Computed values

Compound; Symmetry; Functional; Thermal expansion along c at 300 K by a learned potential [10⁻⁶/K]; measured
oP10-chromium tetraboride; -; a learned potential, quasi-harmonic to first order, on a structure that the potential relaxed and DFT didn't; 5.8; -
Ti2S; No. 58; a learned potential, quasi-harmonic to first order, on a structure that the potential relaxed and DFT didn't; 9.5; Ti2S (η): linear thermal expansion coefficient 10.5 10⁻⁶/K (293 K)